Simulation summary

Al3Ru4Ge (space group Im-3m, no. 229)
functional: RPA@r2SCAN
RuAl–RuGe mixing energy (Pm-3m endmembers as reference): -38.10 meV atom⁻¹